Calculations on ZrP12 [Fm-3m] with DFT-LDA yield a cell volume per atom of 19 A^3/atom.